Formula & Method & Remark & ε(0) \\
\hline
amorphous As20Se80 & r2SCAN & a learned potential made the glass & 9.56 \\
amorphous Ge20Ga16Se64 & r2SCAN & a learned potential made the glass & 10.3 \\
amorphous 83.7ZrO2–12.8Sc2O3–3.5Al2O3 (mol%) & r2SCAN & a learned potential made the glass & 24.0 \\
a-Hf0.8Al0.2O1.267N0.422 & r2SCAN & a learned potential made the glass & 19.7 \\
amorphous 50.4Ta2O5–49.6HfO2 (mol%) & r2SCAN & a learned potential made the glass & 16.8 \\
a-Si0.55Al0.4B0.05O0.851N0.616 & r2SCAN & a learned potential made the glass & 7.36 \\
amorphous As24Ge15Te38Se23 & r2SCAN & a learned potential made the glass & 16.9 \\
amorphous 76ZrO2–12HfO2–12TiO2 (mol%) & r2SCAN & a learned potential made the glass & 22.1 \\